1. ZnIn2PbAs4 (I-42m): PBEsol elastic tensor component C44 34.47 GPa, ν_VRH 0.298, longitudinal wave velocity of the polycrystalline aggregate 3.822 km/s, transverse acoustic velocity vT in polycrystalline form 2.049 km/s, elastic Debye temperature θD 226.2 K